* cleavage of the TaCl–O bond in gas-phase TaOCl: CCSD(T)//ωB97X-D3(BJ) (remark: not checked against measurements; a ground state's spin is unsure; lacks the spin-orbit correction) bond dissociation energy at 0 K 8.21 eV
* the gas-phase dissociation GeF4(OMe2) → GeF4 + Me2O: B2GP-PLYP-D3(BJ)//ωB97X-D3(BJ) (remark: not checked against measurements) bond dissociation energy at 0 K 0.47 eV
* gas-phase dissociation Ru(dmpd) → Ru + dmpd, dmpd: 2,4-dimethylpentadienyl: B2GP-PLYP-D3(BJ)//ωB97X-D3(BJ) (remark: not checked against measurements; an atom's spin-orbit lowering may be too small; spin-contaminated) bond dissociation energy at 0 K 3.36 eV
* the gas-phase dissociation GeO(OH)2 → GeO(OH) + OH: ωB97M-V//ωB97X-D3(BJ) (remark: not checked against measurements) bond dissociation energy at 0 K 3.81 eV
* gas-phase dissociation GeMe3(OSiMe3) → GeMe3 + OSiMe3: PBE0-D3(BJ)//ωB97X-D3(BJ) (remark: not checked against measurements) bond dissociation energy at 0 K 4.61 eV
* gas-phase dissociation MeNO2 → CH2NO2 + H, parent molecule: nitromethane: CCSD(T)//ωB97X-D3(BJ) (remark: not checked against measurements) bond dissociation energy at 0 K 4.30 eV
* gas-phase dissociation Ni(CO)2(NCMe) → Ni(CO)(NCMe) + CO, NCMe: acetonitrile: B2GP-PLYP-D3(BJ)//ωB97X-D3(BJ) (remark: not checked against measurements) bond dissociation energy at 0 K 1.49 eV
* the gas-phase dissociation Mo(CO)5(CNMe) → Mo(CO)5 + CNMe, CNMe: methyl isocyanide: ωB97M-V//ωB97X-D3(BJ) (remark: not checked against measurements) bond dissociation energy at 0 K 1.76 eV
* the gas-phase dissociation SnMe3(CH2Ph) → SnMe2(CH2Ph) + CH3: r2SCAN-D4//ωB97X-D3(BJ) (remark: not checked against measurements) bond dissociation energy at 0 K 2.62 eV
* cleavage of the GeClBr–Br bond in gas-phase GeClBr2: r2SCAN-D4//ωB97X-D3(BJ) (remark: not checked against measurements) bond dissociation energy at 0 K 1.66 eV
* gas-phase dissociation Si(iPr)F2 → Si(iPr)F + F: PBE0-D3(BJ)//ωB97X-D3(BJ) (remark: not checked against measurements) bond dissociation energy at 0 K 5.25 eV
* gas-phase dissociation SiMe2(OMe) → SiMe2 + OCH3: r2SCAN-D4//ωB97X-D3(BJ) (remark: not checked against measurements) bond dissociation energy at 0 K 3.85 eV